Calculations on Ir3Ga2Al [P4/mmm] with DFT (PBEsol) yield a formation energy of -0.57 eV per atom.

With WC, we obtain for trigonal Cd2BeSeTe2 [P3m1] (remark: doubtful: it includes the strain energy of another functional's geometry) a formation energy of -0.41 eV per atom.